Computed values

compound; symmetry; method; result
rhombohedral MoCa2BaO6; #148; DFT (r2SCAN); "electron mass (in the ab plane) 1.5 m_e; electron mass (along c) 1.8 m_e"
tetragonal GaPd2CaGe; #129; DFT (r2SCAN); "interband ε2 (3 eV) 4.6; interband ε2 (5 eV) 5.9"
monoclinic SnIrY2; #11; DFT (r2SCAN); "interband ε2 (0.5 eV) 46; interband ε2 (0.75 eV) 41; interband ε2 (1 eV) 37; interband ε2 (1.25 eV) 33; interband ε2 (1.5 eV) 24; interband ε2 (2 eV) 15"
cubic Ga4Ni4Eu3; #217; DFT (r2SCAN); "absorption of a small sphere in water (400 to 700 nm) 20 μm²/μm³; absorption of a small sphere in water (700 to 1350 nm) 8.1 μm²/μm³"
hexagonal Cr3Ta4; #191; DFT (r2SCAN); "nearest neighbours (Cr–Cr) 2.45 Å; nearest neighbours (Ta–Ta) 2.58 Å"
monoclinic HfCs3F7; #8; r²SCAN + SOC; "valence spin splitting 0.00 meV; conduction spin splitting 0.00 meV"
C7H11O15S2Sc3; P-1; r²SCAN+rVV10; "electrons per atom (filled shells, Sc 3d) 1.1; band centre from the valence band top (filled shells, Sc 3d) -2.73 eV; electrons per atom (filled shells, H 1s) 0.4; band centre from the valence band top (filled shells, H 1s) -5.44 eV; electrons per atom (filled shells, C 2p) 2.7; band centre from the valence band top (filled shells, C 2p) -4.42 eV"
tetragonal Al2Ir3Zr; #123; DFT (r2SCAN); "mean Bader charge (Zr) 1.67 e; mean Bader charge (Ir) -2.06 e; mean Bader charge (Al) 2.25 e"
tetragonal In5Ni2Ca3; #127; DFT (r2SCAN); "width of hyperbolic range 0.00 eV; mean interband ε2 from 800 to 2500 nm 41"
tetragonal CuPt6Mo; #123; DFT (r2SCAN); "field gradient Vzz (Mo) -1.62 ×10²¹ V/m²; field gradient's asymmetry (Mo) 0.00; quadrupole coupling size (Mo) 0.864 MHz; highest NQR line (Mo) 0.259 MHz; field gradient Vzz (Cu) 0.57 ×10²¹ V/m²; field gradient's asymmetry (Cu) 0.00"
triclinic C18H18Cl2O; #2; r²SCAN+rVV10; "hole mass (at 17° from [1−1−1]) 14 m_e; hole mass (at 7° from [101]) 36 m_e"
triclinic ThNiCsSe3; #2; r²SCAN+rVV10; "hole mass (at 2° from a) 3.7 m_e; hole mass (at 17° from the normal to the ab plane) 12 m_e"
monoclinic Au3PtBa7; #8; DFT (r2SCAN); "plasma frequency 1.58 eV; rms Fermi velocity 2.30 ×10⁵ m/s; resistivity times mean free path 48.2 ×10⁻¹⁶ Ω m²; lowest plasma frequency 1.48 eV; highest plasma frequency 1.67 eV; resistivity times mean free path along best axis 46.3 ×10⁻¹⁶ Ω m²"
alpha-ThSi2-type AmSi2; -; DFT (r2SCAN); "nearest neighbours (Si–Si) 2.31 Å; nearest neighbours (Am–Si) 3.08 Å"
orthorhombic Sn2MnSbO8; #65; r²SCAN+U; mean electron effective mass 1.70 m_e
tetragonal Bi2RhLa; #129; r²SCAN+rVV10; bulk modulus 70 GPa
tetragonal Zn2SrKF8; #82; hybrid DFT (HSE06); calculated band gap 0.13 eV
trigonal SnNiTeO6; #163; r²SCAN+U; Curie Weiss temperature -3.6 K
BiScS2; R-3m; DFT (r2SCAN); "shear modulus 21.8 GPa; Young's modulus 58.9 GPa; Poisson ratio 0.35; density 5.34 g/cm³; hydrostatic bulk modulus 62.7 GPa; universal anisotropy index 5.4"
VPt6Al; P4/mmm; DFT (r2SCAN); "nearest neighbours (Pt–Pt) 2.74 Å; nearest neighbours (V–Pt) 2.74 Å; nearest neighbours (Pt–Al) 2.75 Å"
orthorhombic AuBaP; #63; r²SCAN+rVV10; "interband ε2 (0.5 eV) 2.9; interband ε2 (0.75 eV) 2.3; interband ε2 (1 eV) 3.8; interband ε2 (1.25 eV) 5.2; interband ε2 (1.5 eV) 7.0; interband ε2 (2 eV) 8.6"
cubic Ni4ScSb; #216; DFT (r2SCAN); states at Fermi level with spin-orbit coupling 0.57 per eV per atom
CsMnIn2Br5; I4/mcm; r²SCAN+U+rVV10; distance to the next valence band of its spin 0.00 eV
monoclinic Sr5Ba2B4S13; #15; DFT (r2SCAN); "hole mass (at 13° from a) 7.0 m_e; hole mass (at 13° from the normal to the ab plane) 10 m_e; hole mass (along b) 20 m_e"